Computed values

Zr2PtNi3Si4 in P-4m2, neutral Zr-on-Ni antisite (5-fold site), 40-atom cell
functional: r2SCAN meta-GGA
average outward relaxation of the first-neighbor shell around the defect: 0.302 angstrom
maximum host-atom displacement: 0.421 angstrom

SrGe2O5 in C2/c, In substituting for Ge (6-fold site), 1 in 8
functional: r²SCAN+D3(BJ)
substitutional energy: 1.97 eV

K2NiF4-type SnBa2O4, Pd atom occupying a Sn lattice site, 1 of 5 replaced
functional: M05-2X
calculated largest gap near EF: 6.423 eV
calculated highest occupied to lowest unoccupied eigenvalue gap: 6.423 eV

AlCaAsO in P63mc, (11-20) surface, 5.8 Å slab
functional: r²SCAN+D3(BJ)
IP: 4.76 eV